Formula	Symmetry	Case	Theory	Remark	Result
the reaction Ru(EtCp)(dmpd)* → Ru(dmpd)* + (EtCp)* on Ru(10-15) precovered with 5.9 NH per nm²	-	1.69 nm² cell, dmpd: 2,4-dimethylpentadienyl	optB88-vdW//rev-vdW-DF2	the same calculation in rev-vdW-DF2 missed its lab check on clean surfaces' barriers; the barrier may be far too high, as the path may not begin at the reactant's lowest pose; the saddle has no imaginary mode on a rigid slab; the layer rearranges into a higher form than its reference, and a lower one may exist; the search may have missed a lower arrangement of the layer	energy of the transition state relative to the gas-phase reactant -1.70 eV
O vacancy near the interface of the (001) face of monoclinic ZrO$_{2}$ on amorphous SiO$_{2}$	-	6.2 Å from interface 2 in a-SiO$_{2}$, coordinated by 2 Si	DFT-HSE06	one site in one model	net spin moment (charge state +2) 0.00 μB; shortest distance across the vacancy, Si-Si (charge state +2) 4.43 Å
amorphous Si$_{2}$N$_{2}$O surface with 1.7 NH$_{2}$/nm², 3.4 OH/nm² and 3.4 NH/nm²	-	etch step (*NH)2(*O)SiF + HF(g) + H2O(g) → (*NH)2SiF2 + *OH + H2O(g) (HF breaking the Si-O back bond, with H2O as the proton's relay), starting coordination of the Si site: 1 F at 1.59 Å + 1 O at 1.64 Å + 2 N at 1.69, 1.71 Å, scissile bond 1.64 Å, A$_{cell}$ = 1.18 nm²	r2SCAN+rVV10	not checked against measurements; a proton is already shared or passed in the adsorbed state; one patch of a glass that a learned potential made; one site of one small amorphous model; the surface is metastable, as it has a lower form	co-adsorption energy of both molecules before reaction (negative if bound) -1.68 eV
MoP	P$\bar{6}$m2	mode I cleavage on (11$\bar{2}$0), WC-type phase, cut through a 1.62 Å interlayer gap, Mo and P atoms in the outermost plane of each half	RPBE on rescaled r2SCAN geometries	not checked against measurements; may be of another magnetic state; may depend on the slab's thickness	relaxed work of separation (both faces together, in the 1×1 cell) 4.43 J/m²
reaction 2 Ni(acac)2(g) + 13/2 [AlH(CH3)2]2(g) → Ni2Al3(s) + 4 Al(acac)(CH3)2(g) + 6 Al(CH3)3(g) + 13/2 H2(g)	-	acac: acetylacetonate	rev-vdW-DF2	this method missed its lab check, putting depositions too far uphill	electronic reaction energy -7.90 eV; reaction free energy with each gas at 1 bar (200 °C) -13.52 eV; reaction free energy with each gas at 1 bar (300 °C) -14.59 eV; reaction free energy with each gas at 1 bar (400 °C) -15.67 eV
amorphous SiO2 on amorphous InGaZnO4	-	O atom (bonded to 3 Si at 1.74 to 1.77 Å; 4.5 Å from the defect's centre; 5.7 Å into the amorphous SiO2 from the interface) at an O vacancy (charge +2; 3.2 Å into the amorphous SiO2 from the interface) in a stack	PBEsol ΔSCF on HSE06 geometries	atoms' shifts narrowly missed their lab check; one small model of the interface; includes a wider rearrangement of the stack; atoms move off their sites; includes this model's interface dipole	final-state (screening) part of the O 1s shift (relative to the mean line inside the amorphous InGaZnO4 without the defect) 1.58 eV
amorphous oxide of Ga and Zn in the atomic ratio 1:2	-	O atom (neighbours Ga at 1.86 Å (which has 4 O), Zn at 1.93 Å (4 O), Zn at 1.95 Å (4 O)), undefected host, quenched structure no. 4	r2SCAN ΔSCF	not checked against measurements; a learned potential made the glass	core-level O 1s binding-energy shift (relative to its element's mean in the defect-free film) -0.16 eV
gaseous Ti(CF3)4	-	name: tetrakis(trifluoromethyl)titanium	PBE0-D3(BJ)//ωB97X-D3(BJ)	not checked against measurements; DFT may falsely share the charge between the ion's pieces	adiabatic ionization energy (the cation is in loosely held pieces) 4.37 eV
amorphous ZrO$_{2}$ sandwiched between TiN(001) electrodes with 5.2 additional O atoms/nm²	-	O atom (bonded to 3 Zr at 2.00 to 2.25 Å; 1.9 Å from the defect's centre; 5.3 Å into the amorphous ZrO2 from the electrode's outer plane) at an O vacancy (4.1 Å into the amorphous ZrO2 from the electrode's outer plane) in a stack	PBEsol ΔSCF on r2SCAN geometries	atoms' shifts narrowly missed their lab check; one small model of the interface; includes a wider rearrangement of the stack; atoms move off their sites; a lower structure may be missing; the oxide's binding energies are probably too high	core-level O 1s binding energy (from the Fermi level, calibrated to one measured line) 530.01 eV
glassy Ga$_{2}$O$_{3}$	-	Ga atom (bonded to 5 O at 1.86 to 2.09 Å), undefected host, quenched structure no. 6	r2SCAN with semicore states	such values missed their lab check; a learned potential made the glass	quadrupole coupling C_Q of ⁷¹Ga -26.9 MHz
CO adsorption complex on clean Nb(110)	-	molecularly adsorbed at 0.81 per nm²	vdW-DF2	-	shortest bond from adsorbate C to surface Nb 2.07 Å
GaN(10-10), with one OH on each top Ga and one H on each top N, after adsorbing 2.0 HF per nm²	-	0.99 nm² cell	r2SCAN+rVV10	a rebuilt layer, which a real surface needn't reach; from a provisional projection	mean F-Ga ICOHP (added F bonded to 1 Ga) -5.70 eV; mean F-Ga bond order ICOBI (added F bonded to 1 Ga) 0.51
the reaction SiHCl3* → SiCl3* + H* on Co/Si-terminated CoSi(100) precovered with 1.9 (EtCp) per nm²	-	1.56 nm² cell	harmonic transition-state theory on rev-vdW-DF2	this method missed its lab check on clean surfaces' barriers; it may split as it lands; may be too fast, as any rise to the separated fragments isn't counted	log10 of the forward rate constant in s⁻¹ (200 °C) 8.7; log10 of the forward rate constant in s⁻¹ (300 °C) 9.4; log10 of the forward rate constant in s⁻¹ (400 °C) 9.9
Mo	Im-3m	cleavage through a sheet of Li on Mo sites in the (100) plane, 2.52 Li per nm² or 1 per 4 primitive cells of the plane, neutral cell, cut between atomic planes 1.58 Å apart	DFT-r2SCAN	not checked against measurements; r2SCAN probably overstates the clean faces' magnetism	relaxed work of separation (both faces together) 5.77 J/m²
ferroelectric orthorhombic HfO$_{2}$	-	Sr dopant on a Hf site paired with a Ta dopant on a Hf site, charge -2, spin 1/2, about C1 symmetry, nucleus: Ta with 7 O at 1.90 to 2.30 Å, part of the defect and with the most spin	DFT-HSE06	the electron may be partly the host's own	net spin on the atom (in its Voronoi cell) 0.713 electrons; net s spin on the atom (in its PAW sphere) 0.087 electrons; net p spin on the atom (in its PAW sphere) 0.001 electrons; net d spin on the atom (in its PAW sphere) 0.704 electrons; net f spin on the atom (in its PAW sphere) 0.001 electrons
Si-Ge bond-breaking step in wet etching of SiGe (modeled by the Si(GeH$_{3}$)(OH)F-GeH$_{3}$ cluster) by liquid water	-	associative reaction in pure water with 3 more waters included explicitly	PBE0-D3(BJ)/SMD//B3LYP-D4	this method missed its lab check; the change with temperature is unreliable; ωB97M-V's barriers for Ge and SiGe are far above those from measured etch rates	log10 of the Eyring rate per bond in s⁻¹ (80 °C, in pure water) 1.6; log10 of the Eyring rate per bond in s⁻¹ (160 °C, in pure water) 2.0
diamond (C)	-	substitutional La, neutral charge state with 1 unpaired electron	HSE06 (partly with r2SCAN force constants) + T-matrix and Boltzmann transport	the same calculation in r2SCAN missed its lab check; leaves out scattering by the defect's spin or reorientation; rough, as its electronic state depends on the k-points; the force constants are rough	lattice thermal conductivity at 300 K (1e17 defects/cm³) 2570 W/(m K); lattice thermal conductivity at 300 K (1e18 defects/cm³) 2330 W/(m K); lattice thermal conductivity at 300 K (1e19 defects/cm³) 1410 W/(m K); lattice thermal conductivity at 300 K (1e20 defects/cm³) 394 W/(m K)
CH$_{3}$CHCH$_{2}$ adsorbed on the (100) facet of NiAl with Al as the terminating layer	-	-	rev-vdW-DF2	this method missed its lab check on binding energies	harmonic free energy of adsorption at 10 Pa (200 °C) -0.41 eV; harmonic free energy of adsorption at 10 Pa (300 °C) -0.15 eV; harmonic free energy of adsorption at 10 Pa (400 °C) 0.12 eV
Sb-for-Bi substitution in a freestanding monolayer of BiOCl	-	-	dielectric-dependent range-separated hybrid r2SCAN	the defect holds the carrier little better than the perfect sheet does; no stable state was found at the charge between them; a charge is only barely stable; such values missed their lab check	transition level above valence band (0/-2) 4.79 eV; transition level below conduction band (0/-2) 0.14 eV; transition level relative to the vacuum level (0/-2) -4.02 eV
CuBe	Pm-3m	in shear on (112) along [-1-11], other stresses relaxed	DFT-r2SCAN	the structure may change to another form before the highest stress	strain energy (at 24.5% shear strain) 42.6 meV/atom; strain energy (at 26.2% shear strain) 46.8 meV/atom; strain energy (at 28% shear strain) 51.2 meV/atom; strain energy (at 28.6% shear strain) 52.8 meV/atom; strain energy (at 29.2% shear strain) 54.3 meV/atom; strain energy (at 30.3% shear strain) 57.4 meV/atom
SiO$_{2}$(101) (α-cristobalite, 4.9 single silanols/nm²)	-	reaction O-InEt2* + NH3 → O-InEt(NH2)* + C2H6 (co-reactant's ligand exchange; following O-H* + InEt3 → O-InEt2* + C2H6; the grafted In is bonded to one O and one OH of the surface), 1.63 nm² surface cell	transition-state theory on HSE06-D3(BJ)//r2SCAN+rVV10	r2SCAN+rVV10 missed its lab check on barriers; a lower path may exist	log10 of the rate constant of crossing the barrier in s⁻¹ (from the adsorbed state, 300 °C) 3.1; log10 of the rate constant of crossing the barrier in s⁻¹ (from the adsorbed state, 400 °C) 4.6
the L12 Al3Sc(111) / 4 atomic planes of Mo2N (fcc metal with ordered N in half of its octahedral holes)(001) / L12 Al3Sc(111) junction	-	listed from the bottom up, matched at 3:5:3 surface cells, strained by up to 2.6%, close-packed rows parallel, the two leads twinned	DFT-PBEsol	the same calculation in r2SCAN missed its lab check; an idealized interface	work of adhesion (between the Mo2N and the upper Al3Sc) 2.71 J/m²
Ge–H bond oxidation in GeH(GeH$_{3}$)$_{2}$-H (germanium cluster model) by aqueous Cl$_{2}$	-	oxidation by a one-step mechanism, 1 mol dm⁻³ etchant, 3 explicit water molecules added	ωB97M-V/SMD//B3LYP-D4	this method missed its lab check; the change with temperature is unreliable; rough, as its top isn't a saddle; ωB97M-V's barriers for Ge and SiGe are far above those from measured etch rates	Gibbs energy barrier at 80 °C (largest rise from the reactants or any minimum reached first) 32.5 kJ/mol; log10 of the Eyring rate per bond in s⁻¹ (80 °C, 1 mol/L of etchant) 8.1
vapor-phase exchange reaction of Si(CH$_{3}$)$_{3}$(N(CH$_{3}$)$_{2}$) with SiCl(CH$_{3}$)$_{3}$ producing SiCl(CH$_{3}$)$_{2}$(N(CH$_{3}$)$_{2}$) and Si(CH$_{3}$)$_{4}$	-	-	r2SCAN-D4//ωB97X-D3(BJ)	not checked against measurements	transition-state enthalpy at 298 K (relative to the separated reactants, singlet path, step 1 of 2) 209.5 kJ/mol
wurtzite-structured AlN(0001) thin film with ruthenium (0001) top and bottom electrodes shorted together	-	8 cation planes thick, hcp Ru strained to fit the film, abrupt single-domain model, with 2/3 N added for each outermost cation at its top interface	TASK on r2SCAN+rVV10 geometries	not checked against measurements	difference between the polarities in the two interfaces' mean electron barrier (polarized up minus down) 0.64 eV
ZnO	-	Ag dopant on a Zn site paired with a Na dopant on a Zn site, charge -1, spin 1/2, about Cs symmetry, nucleus: O with 3 Zn at 1.93 to 1.97 Å and 1 Ag at 2.12 Å, 2.12 Å from the atom with the most spin	PBEsol on HSE06 geometries	sensitive to the k-mesh	isotropic ¹⁷O hyperfine coupling a -6.82 MHz; axial ¹⁷O hyperfine coupling b (A∥ = a + 2b) -14.8 MHz; quadrupole coupling eQVzz/h of ¹⁷O -1.12 MHz; net spin on the atom (in its Voronoi cell) 0.091 electrons
HfO$_{2}$ on (001) silicon	-	Si atom (bonded to 1 F at 1.61 Å and 3 Si at 2.34 to 2.40 Å; bonded to the added F; 0.7 Å into the Si from the interface) at a Si dangling bond (backed by three Si) with added F (charge 0; 0.1 Å into the amorphous HfO2 from the interface) in a stack	PBEsol ΔSCF on HSE06 geometries	atoms' shifts narrowly missed their lab check; one small model of the interface; the frozen core made Si's shifts 12% too large in test molecules	core-level Si 2p binding-energy shift (relative to the same atom without the defect) 1.00 eV; initial-state part of the Si 2p shift (relative to the same atom without the defect) 0.89 eV; final-state (screening) part of the Si 2p shift (relative to the same atom without the defect) 0.11 eV
gaseous ScH(NHMe)2	-	name: hydridobis(methylamido)scandium	G0W0@ωB97X-D3(BJ)//ωB97X-D3(BJ)	not checked against measurements	binding energy of occupied level 13 (counted from the highest, with levels of like energy grouped) 38.2 eV
NH$_{2}$- and H-passivated Si(100)-2×1 (one of each per dimer, NH$_{2}$ lining one side of the row and H the other)	-	F atom (bonded to Si of the surface; one of 2 alike) of reacted SF6 (split into F4S (with no bond to the surface) and 2 × F (on Si)), areal coverage of 0.85 per square nanometer	r2SCAN ΔSCF on r2SCAN+rVV10 geometries	not checked against measurements; other products may be lower	core-level F 1s binding-energy shift (relative to F bonded to S in gaseous SF6) -4.99 eV; initial-state part of the F 1s shift (relative to F bonded to S in gaseous SF6) -2.68 eV; final-state (screening) part of the F 1s shift (relative to F bonded to S in gaseous SF6) -2.31 eV
Mo(CO)6 adsorbed on fluorinated bixbyite In2O3(111), with 3.4 bridging F per nm²	-	coverage 0.56 per nm², intact	rev-vdW-DF2//r2SCAN+rVV10	not checked against measurements	adsorption energy (negative if bound) -0.46 eV
InGaZnO$_{4}$	P2/m	Li dopant on a Zn site paired with a missing In atom, cations ordered, In site, first shell of 6 O with mean distance 2.19 Å, m$_{tot}$ = 1 μB at q = -1 and 2 μB at q = -2, metastable (not lowest-energy) state at q = -1	HISS	may be a broken-symmetry spin state; one charge is never the lowest (negative U); the carrier's state changes on the way, so the curve is extrapolated; the carrier changes its orbital on the way; from an extrapolated curve; such barriers missed their lab check, and real ones can be far lower	classical capture barrier from the configuration-coordinate curves (electron capture at charge -1) 0.21 eV
monoclinic (P21/c) Hf0.5Zr0.5O2 with Al on 6.25% of the cation sites and P on 6.25% of the cation sites	-	stress-free, one quasi-random Hf14Zr14Al2P2O64 cell	r2SCAN+rVV10	a more distorted form of the stress-free monoclinic phase is lower	effective coordination number of P 4.0; mean bond length of P 1.549 Å; effective coordination number of O 3.0; mean bond length of O 2.033 Å